First-principles data

According to WC, C15 TiCr₂ (external pressure of 16 GPa) has an electronic density of states near the Fermi level (within about 0.2 eV) of 0.520 states/eV per atom. At the r2SCAN-L level, famatinite (Cu₃SbS₄) (uniaxially strained by +1.6% along [110]) shows an electronic density of states near the Fermi level (within about 0.2 eV) of 0.199 states/eV per atom. According to r2SCAN meta-GGA, Sc₂RePt₃Si₄ [P4̄m2] (fixed Y₂RePt₃Si₄ cell) has an electronic density of states near the Fermi level (within about 0.2 eV) of 0.387 states/eV per atom. At the DFT-LDA level, CdO [Fm3̄m] (ε_biax = +2% in the (110) plane, all other strains zero) shows an electronic density of states near the Fermi level (within about 0.2 eV) of 0.254 states/eV per atom and an average band velocity magnitude at E_F of 2.259 10⁵ m/s.